When LaAg (Pm-3m) is measured, a = 3.814 Å (CsCl type, polycrystal, 298 K, X-ray diffraction). When CsCl-type LaAg is calculated with AM05, the a-axis length is 3.762 angstrom. In the lab, ZnSe (F-43m) shows a band gap of 2.7 eV (p-type). When cubic zinc selenide (on the r2SCAN structure) is calculated with PBE0, the calculated min. direct gap is 3.04 eV.